DFT results

compound & space group & case & experiment & functional & remark & result \\
\hline
Co$_2$B$_2$O$_3$Se$_3$ & P1 & - & - & r2SCAN+rVV10 & - & formation energy from the elements -1.40 eV atom⁻¹ \\
WSc$_2$N$_4$ & Cmcm & - & - & r²SCAN & - & net magnetic moment μ 0.00 μB/atom \\
Ba$_3$N$_{10}$ & C2/m & - & - & r²SCAN & - & formation energy from the elements -0.45 eV atom⁻¹ \\
zinc blende MgSe & F$\bar{4}$3m & - & - & r²SCAN & - & net magnetic moment μ 0.00 μB/atom \\
Sr3Tm2Si5 & Cmcm & - & - & r²SCAN & 4f moments left out & net magnetic moment μ 0.00 μB/atom \\
Ag$_2$SrSe$_2$ & I4$_1$/amd & - & - & r²SCAN & - & V/N 26.5 Å^3/atom \\
NiMnTe & F-43m & - & - & r²SCAN & - & V/N 17.9 Å^3/atom \\
Cr$_2$CdSe$_4$ spinel & - & - & saturation magnetisation 0.45 T (extrapolated to 0 K) & r2SCAN+rVV10 & - & maximum on-site magnetic moment 2.94 Bohr magnetons; μ$_{0M}$ 0.45 T; energy advantage of parallel spin alignment over the best alternative arrangement 17 meV per magnetic atom \\
bixbyite Ti2O3 & Ia-3 & transition: Curie & - & HSE06 fit to orders & - & Weiss temperature θ from exchange constants fitted to HSE06 spin-configuration energies 19 K \\
Ga2MoO6 & P21/c & - & - & r²SCAN & - & formation energy from the elements -2.07 eV atom⁻¹ \\
ZrSbAs & Pnnm & - & - & r²SCAN & - & ρ 7.26 g/cm3; energy relative to the most stable decomposition products 67 meV per atom; cohesive energy 4.52 eV atom⁻¹; total density of states (TDOS) at E$_F$ 0.20 per eV per atom \\
MoAl$_2$Se$_4$ & P1 & - & - & r2SCAN+rVV10 & - & ρ 4.73 g/cm3; energy relative to the most stable decomposition products 84 meV per atom; cohesive energy 4.26 eV atom⁻¹ \\
NbP & I4$_1$md & - & - & r²SCAN & - & modulus of elasticity in shear 117 GPa; Young's modulus 292 GPa \\
Mg$_3$LaN$_3$ & P6$_3$/mmc & - & - & r²SCAN & - & theoretical E$_g$^dir 2.00 eV \\
Zr2WO7 & P21 & - & - & r2SCAN+rVV10 & - & ρ 6.59 g/cm3; energy relative to the most stable decomposition products 33 meV per atom; cohesive energy 7.21 eV atom⁻¹ \\
Fe$_3$O$_4$F & Cmcm & - & - & r²SCAN & - & net magnetic moment μ 0.00 μB/atom \\
Ge$_2$ON$_2$ & Cmc2$_1$ & - & - & the RPA on two polymorphs & - & change in the energy above the starting phase on going from DFT to RPA 0.0 meV per atom; RPA relative energy (starting structure as zero) 0.0 meV per atom; additional stabilization from the RPA relative to the starting structure 0.0 meV per atom \\
RhCo$_2$ & Pnma & (210) surface & - & r²SCAN & - & work function Φ 4.91 eV \\
Ir$_3$MnNb$_2$Mg$_2$ & Pn$\bar{3}$m & - & - & r²SCAN & - & theoretical band gap 0.00 eV \\
Nb5Rh4B6 & Cc & - & - & r²SCAN & - & formation energy from the elements -0.68 eV atom⁻¹ \\
Rb$_2$KI$_2$ (01$\bar{1}$3) surface & P3m1 & - & - & r2SCAN+rVV10 & - & E$_{surf}$ 0.14 J/m2 \\
NiCuO$_3$ & Cmmm & - & - & r²SCAN & - & energy relative to the most stable decomposition products 32 meV per atom; total density of states (TDOS) at E$_F$ 0.29 per eV per atom \\
Nb7O17 & P-4m2 & - & - & r²SCAN & - & formation energy from the elements -2.86 eV atom⁻¹ \\
TaAg$_2$XeF$_{11}$ & C2/c & - & - & r²SCAN & - & formation energy from the elements -2.03 eV atom⁻¹ \\